crystal  symmetry  theory  Debye temperature from elastic wave velocities [K]
WNb₂Si₆  C222, no. 21  DFT-HSE06  663.8